intermetallic Ag4Cu4Zn3Cd in Pmm2 by PET-OMAD-S (machine-learned potential) -> cell volume per atom 15.4 Å^3/atom